Calculated properties

Calculations on a two-dimensional (2D) nanosheet of SnGeBi2Sb2Te8 with hybrid DFT (HSE06) (remark: doubtful: it includes the strain energy of another functional's geometry) yield a ΔE_mix vs. isostructural 2D SnBiSbTe4 and 2D GeBiSbTe4 of 2.616 meV/atom.